Formula & Symmetry & System & Functional & Mean lattice constant a (of the host's cell) [Å] \\
\hline
molybdenum & Im-3m, No. 229 & ordered alloy with P substituting for 1 of 16 Mo atoms, Mo15P cell in Pm-3m, no net charge & PBEsol & 3.113 \\